Task: estimate the the study of doping limits (r2SCAN, against HSE06's band edges) result for BaBi2O6 (space group P-31m).
Answer: n-type doping limit below the conduction band minimum -1.14 eV

Q: What does DFT (r2SCAN) give for Al3C3La (space group P6_3/mmc)?
A: The crystal density is 4.51 g/cc, the formation energy with respect to competing phases is 48 meV per atom, the cohesive energy is 5.63 eV per atom and the total density of states (TDOS) at EF is 0.05 per eV per atom.

Q: What does hybrid DFT (HSE06) give for As4Cd2GeSi (space group I-4)?
A: The calculated minimum direct energy gap is 1.01 eV and the calculated energy gap including spin-orbit interaction is 0.96 eV.

Task: estimate the hybrid DFT (HSE06) result for MgSnO3 (space group Pnma).
Answer: net spin moment 0.00 μ_B/atom

Task: estimate the hybrid DFT (HSE06) result for O6Si2Ti (space group C2/c).
Answer: net spin moment 0.00 μ_B/atom

Q: What does DFT (r2SCAN) give for zinc aluminum telluride (space group I-42m)?
A: The calculated electronic band gap is 1.92 eV.

Task: estimate the the study of a defect (r2SCAN, against HSE06's band edges) result for Cr(Y) in BiO3Y3 (space group C2/m).
Answer: defect formation energy at mid-gap under the most favorable growth conditions 1.16 eV

Task: estimate the DFT (r2SCAN) result for B2CsNi2 (space group P2_1/c).
Answer: ΔEf -0.20 eV per atom

Q: What does hybrid DFT (HSE06) give for HgOS (space group P21)?
A: The calculated electronic band gap is 1.94 eV.

Task: estimate the DFT (r2SCAN) result for BaN6Zr4 (space group P2_1/m).
Answer: bulk elastic modulus 137 GPa

Q: What does r2SCAN+rVV10 give for CaGaLiN2 (space group P2_1/c)?
A: The net spin moment is 0.00 μ_B/atom.

Q: What does DFT (r2SCAN) give for the Co3SiW2 Laves phase (10-10) surface?
A: The electron work function is 4.90 eV.

Task: estimate the r2SCAN+rVV10 result for EuAg8Hg15B8Se32 (space group P-4).
Answer: ΔEf -0.22 eV per atom

Q: What does DFT (r2SCAN) give for Ag2Co2SeTe5 (space group Pmmn)?
A: The largest atomic magnetic moment is 0.61 μ_B, the magnetization is 0.04 T, the abs((N_↑ − N_↓)/(N_↑ + N_↓)) at EF is 45 % and the FM stabilisation energy against the most favourable competing order is 9 meV per magnetic atom.

In the lab, SiC (α (hexagonal), P63mc) shows a density of 3.21 g/cm³. In the lab, SiC (β, F-43m) shows a cohesive energy of 6.359 eV per atom (0 K, from formation enthalpies).
Q: What does DFT (r2SCAN) give for silicon carbide (space group Pbca)?
A: The crystal density is 3.09 g/cc and the cohesive energy is 6.35 eV per atom.

Task: estimate the r2SCAN+rVV10 result for MgTe2 (space group Pnnm).
Answer: net spin moment 0.00 μ_B/atom

Q: What does r2SCAN+rVV10 give for KNbSe2 (space group R3m)?
A: The ΔEf is -1.20 eV per atom.

Q: What does DFT (r2SCAN) give for Gd4NiHf2O12 (space group P-1)?
A: The elastic shear modulus is 80 GPa and the Young's modulus of elasticity is 209 GPa.

Task: estimate the revTPSS result for H(i) in AsGeNb (space group P4/nmm).
Answer: ΔM_tot of the cell on adding one H atom 0.00 μ_B

Q: What does DFT (r2SCAN) give for the BHf3N (201) surface (space group Pnma)?
A: The γ_surf is 2.61 J/m2.

Q: What does DFT (r2SCAN) give for the Ga2Pt3Si4 (111) surface (space group P4/mbm)?
A: The γ_surf is 1.06 J/m2.

Task: estimate the RPBE result for the Cu3Li (111) surface (space group Pm-3m) (remark: relaxed again to a volume 9% larger than its try's).
Answer: ΔE_O (RPBE) 0.39 eV, CO adsorption energy (RPBE) -0.66 eV and ΔE(*O) − ΔE(*CO) (GGA-RPBE) 1.04 eV

Task: estimate the r2SCAN0 result for LiO32Sr15 (space group Cm).
Answer: cell volume per atom 13.7 A^3/atom

Task: estimate the hybrid DFT (HSE06) result for MgO4SnZn (space group P4_122).
Answer: calculated electronic band gap 4.00 eV